tetragonal ZrO2 (P42/nmc), interstitial nitrogen diffusion, tetragonal, q = -3 by HSE06 (remark: With this defect the whole of the smaller supercell can distort from the tetragonal structure, and fall in r2SCAN by 1.6 eV) → migration barrier (in all three dimensions) 1.44 eV